r2SCAN+D3(BJ) predicts that RbCsMgBr4 [I4mm] (remark: doubtful: it includes the strain energy of another functional's geometry) has a heat of formation of -2.09 eV atom⁻¹.